Computed values

| Compound | Case | Theory | Remark | Core-level C 1s binding-energy shift (relative to C bonded to 3 C and Sc in gaseous Sc(MeCp)3) [eV] |
|---|---|---|---|---|
| α-cristobalite SiO2(101) with 4.9 single silanols per nm² | C atom (bonded to 3 C) of intact adsorbed Sc(MeCp)3, coverage 0.61 per nm² | HSE06 ΔSCF on r²SCAN+rVV10 geometries | not checked against measurements; partly dissociated, with a bond stretched by over 18% | -1.09 |